First-principles data

Compound, Symmetry, Method, Result
GeV7, "Pm-3, No. 200", PBEsol, cell volume per atom 13 Å3/atom
O8Pt3Sn, "C2/m, No. 12", PBEsol, hole effective mass mh* harmonically averaged over directions 1.391 m0; Hill shear modulus 88.71 GPa; isotropic Young's modulus in the Voigt–Reuss–Hill (VRH) scheme 233.2 GPa; frequency of the highest optical mode at Γ in the computed cell 750.9 1/cm; mixing enthalpy with respect to Pnnm PtO2 and Pnnm SnO2 23.78 meV atom⁻¹; Poisson's ratio (Voigt–Reuss–Hill average) 0.315